Simulation summary

With r2SCAN meta-GGA, we obtain for Ge3Ir2Te3 (R-3) a volumetric mass density of 8.95 g/cc, a ΔE vs. competing phases of -44 meV/atom and a cohesive energy of 4.49 eV per atom.

With r2SCAN meta-GGA, we obtain for Ta4W3 (P6/mmm) a volumetric mass density of 17.12 g/cc, a ΔE vs. competing phases of 87 meV/atom, a cohesive energy of 7.97 eV per atom and a total density of states (TDOS) at E_F of 0.90 per eV per atom.

With r2SCAN meta-GGA, we obtain for AlRe2 (I4/mmm) a volumetric mass density of 15.57 g/cc, a ΔE vs. competing phases of -67 meV/atom, a cohesive energy of 6.53 eV per atom and a total density of states (TDOS) at E_F of 0.46 per eV per atom.

With r2SCAN meta-GGA, we obtain for S7Sc3Tb2 (C2/m) a volumetric mass density of 4.58 g/cc, a ΔE vs. competing phases of -16 meV/atom and a total density of states (TDOS) at E_F of 0.12 per eV per atom.

Calculations on Cu3Co2GaO6 (P63/mcm) with r2SCAN+U yield a volumetric mass density of 6.43 g/cc and a ΔE vs. competing phases of 1 meV/atom.

Calculations on L21 Co2MnSn with r2SCAN meta-GGA yield a volumetric mass density of 9.19 g/cc, a ΔE vs. competing phases of -19 meV/atom, a cohesive energy of 4.12 eV per atom and a total density of states (TDOS) at E_F of 0.38 per eV per atom.

Calculations on B12Li5Si2 (P21/m) with r2SCAN meta-GGA yield a volumetric mass density of 1.83 g/cc, a ΔE vs. competing phases of 44 meV/atom, a cohesive energy of 5.03 eV per atom and a total density of states (TDOS) at E_F of 0.06 per eV per atom.

Calculations on Bi6CaS4 (P-3m1) with r2SCAN meta-GGA yield a volumetric mass density of 7.09 g/cc, a ΔE vs. competing phases of 46 meV/atom, a cohesive energy of 3.10 eV per atom and a total density of states (TDOS) at E_F of 0.11 per eV per atom.

Calculations on AgIn2AsS2 (P-4m2) with r2SCAN meta-GGA yield a volumetric mass density of 5.10 g/cc, a ΔE vs. competing phases of 29 meV/atom and a cohesive energy of 3.23 eV per atom.

Calculations on Bi2Cs5PSn (P21/c) with r2SCAN+rVV10 yield a volumetric mass density of 5.12 g/cc, a ΔE vs. competing phases of 33 meV/atom and a cohesive energy of 2.29 eV per atom.

Calculations on Li4In7AlGe4Sb4 (P3m1) with r2SCAN+rVV10 yield a volumetric mass density of 5.30 g/cc, a ΔE vs. competing phases of 44 meV/atom and a cohesive energy of 3.04 eV per atom.

Calculations on Mn2NiSb3Ti3 (Imm2) with r2SCAN meta-GGA yield a volumetric mass density of 6.77 g/cc, a ΔE vs. competing phases of 45 meV/atom, a cohesive energy of 4.07 eV per atom and a total density of states (TDOS) at E_F of 0.35 per eV per atom.

With r2SCAN meta-GGA, we obtain for Mg4N4Si (P21/m) a volumetric mass density of 2.97 g/cc and a cohesive energy of 4.38 eV per atom.

Calculations on CaNd2NS2 (P-3m1) with r2SCAN meta-GGA yield a volumetric mass density of 5.36 g/cc, a ΔE vs. competing phases of 16 meV/atom and a total density of states (TDOS) at E_F of 0.22 per eV per atom.

With r2SCAN meta-GGA, we obtain for B4MgTi (Pmmm) a volumetric mass density of 3.57 g/cc, a ΔE vs. competing phases of 60 meV/atom, a cohesive energy of 5.78 eV per atom and a total density of states (TDOS) at E_F of 0.29 per eV per atom.

Calculations on Hg3I2Te2 (Cmm2) with r2SCAN+rVV10 yield a volumetric mass density of 7.13 g/cc, a ΔE vs. competing phases of 45 meV/atom and a cohesive energy of 1.67 eV per atom. As measured, Hg3I2Te2 (monoclinic, C2/c) has a density of 7.508 g/cm³ (calculated from X-ray cell).

Calculations on In2PbS4 (Pnma) with r2SCAN meta-GGA yield a volumetric mass density of 5.93 g/cc, a ΔE vs. competing phases of -4 meV/atom and a cohesive energy of 3.52 eV per atom. In the lab, In2PbS4 (monoclinic) shows a density of 5.23 g/cm³ (calculated from X-ray cell).

Calculations on Li2MoO6Ti (R3) with r2SCAN+U yield a volumetric mass density of 4.21 g/cc.

With r2SCAN meta-GGA, we obtain for Ba4CaTiNb2O12 (Fd-3m) a volumetric mass density of 5.94 g/cc, a ΔE vs. competing phases of 9 meV/atom and a cohesive energy of 6.37 eV per atom.

With r2SCAN+rVV10, we obtain for CH2B3N3 (Pmm2) a volumetric mass density of 2.00 g/cc and a cohesive energy of 6.07 eV per atom.

With DFT (PBEsol), we obtain for yttrium antimonide (YSb) (Cmcm) a volumetric mass density of 6.43 g/cc, a ΔE vs. competing phases of 149 meV/atom and a total density of states (TDOS) at E_F of 0.20 per eV per atom. Experiment gives YSb (cubic, Fm-3m) a density of 5.97 g/cm³.

With r2SCAN meta-GGA, we obtain for nickel(II) telluride (NiTe) (R-3m) a volumetric mass density of 7.57 g/cc, a ΔE vs. competing phases of 61 meV/atom and a total density of states (TDOS) at E_F of 0.55 per eV per atom. In the lab, NiTe (imgreite, P63/mmc) shows a density of 8.47 g/cm³ (calculated from X-ray cell).

With rev-vdW-DF2, we obtain for silicon telluride (Si2Te3) (R-3m) a volumetric mass density of 5.57 g/cc, a ΔE vs. competing phases of 76 meV/atom and a total density of states (TDOS) at E_F of 0.50 per eV per atom. Measurements on Si2Te3 (hexagonal, P-31c) find a density of 4.5 g/cm³.

Calculations on AlTi6N4 (P63/mmc) with r2SCAN meta-GGA yield a volumetric mass density of 4.83 g/cc, a ΔE vs. competing phases of 52 meV/atom, a cohesive energy of 6.17 eV per atom and a total density of states (TDOS) at E_F of 0.64 per eV per atom.